| crystal | system | method | remark | result |
|---|---|---|---|---|
| CF3COOH adsorption on Si(100)-2×1 with a single H on each atom of every dimer | 0.85 intact molecules per nm² | HSE06-D3//r2SCAN+rVV10 | not checked against measurements; at best metastable, as a reacted form is lower in r2SCAN+rVV10 | ΔE_ads (negative means binding) -0.33 eV |
| acetylacetone (enol) adsorbed on hydroxylated wurtzite ZnO(10-10), with 3.0 terminal OH, 3.0 bridging OH and 3.0 H2O per nm² | coverage 0.75 per nm², intact | ωB97M-V//r2SCAN+rVV10 | not checked against measurements; at best metastable, as a reacted form is lower in r2SCAN+rVV10 | ΔE_ads (negative means binding) -0.71 eV |
| CO adsorbed on N-precovered Ru(0001) with 3.9 N atoms per nm² | slab cell with a surface area of 1.02 nm² | optB88-vdW//rev-vdW-DF2 | the same calculation in rev-vdW-DF2 missed its lab check on clean surfaces; the search may have missed a lower arrangement of the layer | binding energy to the surface (negative if bound) -1.83 eV; change in E_ads with respect to the pristine surface (positive = less strongly bound) 0.15 eV |
| SiMe2Cl2 adsorbed on α-cristobalite SiO2(101) with 2.4 OSiMe3 and 2.4 OH per nm² | 0.61 intact molecules per nm² | ωB97M-V//r2SCAN+rVV10 | not checked against measurements; one of several forms of this termination | ΔE_ads (negative means binding) -0.50 eV |
| SiO/t-MoSi2(112) (Si-terminated) | - | optB88-vdW//rev-vdW-DF2 | the same calculation in rev-vdW-DF2 missed its lab check; the surface itself rearranges | binding energy to the surface (negative if bound) -2.32 eV; formation energy taking H2O(g), SiH4(g) and H2(g) as reference states -1.09 eV |
| atomic F adsorbed on GaN(10-10), with one NH2 on each top Ga and one H on each top N | coverage 1.01 per nm² | ωB97M-V//r2SCAN+rVV10 | not checked against measurements; at best metastable, as a reacted form is lower in r2SCAN+rVV10 | ΔE_ads (negative means binding) -1.95 eV; ΔE_ads relative to ½ F2(g) -1.13 eV |
| amorphous Si3N4 with 4.3 F and 4.3 NH per nm², with adsorbed H2S | 0.86 intact molecules per nm² | RPA+rSE@PBEsol//r2SCAN+rVV10 | not checked against measurements; one small patch, and a learned potential made the glass; the surface is metastable, as it has a lower form | ΔE_ads (negative means binding) -0.38 eV |
| BCl3 at the H-terminated 4H-SiC(0001) surface, one H atom per topmost Si | 1.02 intact molecules per nm² | ωB97M-V//r2SCAN+rVV10 | not checked against measurements | ΔE_ads (negative means binding) -0.34 eV |
| Ge(OMe)4 adsorbed on hydroxylated α-Al2O3(0001), with 15.3 bridging OH per nm² | coverage 0.73 per nm², intact | RPBE-D3//r2SCAN+rVV10 | not checked against measurements | ΔE_ads (negative means binding) -0.94 eV |
| HfCl4 adsorbed on bare cubic TaN(100), distorted | coverage 0.65 per nm², intact | rev-vdW-DF2 | the same calculation in r2SCAN+rVV10 missed its lab check; the thin slab distorts; the surface is metastable, as it has a lower form | ΔE_ads (negative means binding) -3.69 eV |
| NF2 adsorbate on the clean (111) surface of copper | 1.14 intact molecules per nm² | rev-vdW-DF2 | the same calculation in r2SCAN+rVV10 missed its lab check | ΔE_ads (negative means binding) -1.08 eV |
| ZrCl4 adsorbate on a clean InP(110) substrate | 0.68 intact molecules per nm² | HSE06-D3//r2SCAN+rVV10 | the same calculation in r2SCAN+rVV10 missed its lab check | ΔE_ads (negative means binding) -1.81 eV |
| HCl adsorbed on bare TaC(100) | coverage 0.78 per nm², intact | vdW-DF2 | the same calculation in r2SCAN+rVV10 missed its lab check; at best metastable, as a reacted form is lower in r2SCAN+rVV10 | ΔE_ads (negative means binding) -0.25 eV |
| RuCp2 adsorbed on bare monoclinic HfO2(001) | 0.95 intact molecules per nm² | ωB97M-V//r2SCAN+rVV10 | not checked against measurements; the surface is metastable, as it has a lower form; a bond of the surface opens | ΔE_ads (negative means binding) -1.26 eV |
| SiHMe3 adsorbed on hydroxylated hexagonal La2O3(0001), with 10.0 OH per nm² | coverage 0.83 per nm², intact | RPBE-D3//r2SCAN+rVV10 | not checked against measurements; one of several forms of this termination; the surface is metastable, as it has a lower form | ΔE_ads (negative means binding) -0.54 eV |
| SiCl2 adsorbed at the bare (101) facet of anatase-phase TiO2 | 0.86 intact molecules per nm² | RPBE-D3//r2SCAN+rVV10 | not checked against measurements; the gap nearly closes, so it's sensitive to the cell and method | ΔE_ads (negative means binding) -2.77 eV |
| In(acac)3 adsorbed on bare β-Ga2O3(010) | 0.49 intact molecules per nm² | RPBE-D3//r2SCAN+rVV10 | not checked against measurements; partly dissociated, with a bond stretched by over 18%; the surface is metastable, as it has a lower form | ΔE_ads (negative means binding) -3.84 eV |
| MoF6 adsorbed on Ge(100)-(2×1), with one Cl on each dimer atom | coverage 0.78 per nm², intact | RPBE-D3//r2SCAN+rVV10 | not checked against measurements; the gap nearly closes, so it's sensitive to the cell and method | ΔE_ads (negative means binding) -0.20 eV |
| Mo(CO)6 on NH/Mo(110) at a precoverage of 4.6 NH/nm² | slab cell with a surface area of 1.75 nm² | rev-vdW-DF2 | this method missed its lab check on clean surfaces | binding energy to the surface (negative if bound) -4.55 eV; change in E_ads with respect to the pristine surface (positive = less strongly bound) 0.14 eV |
| Sn(NMe2)4 adsorbed on W(110), with half a layer of O in threefold hollows (2×1) | 0.88 intact molecules per nm² | vdW-DF2 | not checked against measurements; at best metastable, as a reacted form is lower in r2SCAN+rVV10 | ΔE_ads (negative means binding) -1.56 eV |
| NH2 adsorbed on the hydroxylated bixbyite In2O3 (111) surface (3.4 bridging OH nm⁻²) | 0.56 intact molecules per nm² | rev-vdW-DF2//r2SCAN+rVV10 | not checked against measurements; a self-trapped state could be lower; the gap nearly closes, so it's sensitive to the cell and method; a bond of the surface opens | ΔE_ads (negative means binding) -1.36 eV |
| Ir(211) with adsorbed SiHF3 | - | r2SCAN+rVV10//rev-vdW-DF2 | the same calculation in rev-vdW-DF2 missed its lab check | binding energy to the surface (negative if bound) -0.39 eV; formation energy taking HF(g), SiH4(g) and H2(g) as reference states -4.55 eV |
| C2H6 adsorbed on the Al-terminated RuAl(100) surface | - | optB88-vdW//rev-vdW-DF2 | the same calculation in rev-vdW-DF2 missed its lab check | binding energy to the surface (negative if bound) -0.25 eV; formation energy relative to CH4(g) and H2(g) 0.46 eV |
| N2H4 adsorbed on bare CoSi2(111), ending in a Si-Co-Si trilayer | coverage 0.91 per nm², intact | r2SCAN+rVV10 | not checked against measurements | ΔE_ads (negative means binding) -1.52 eV |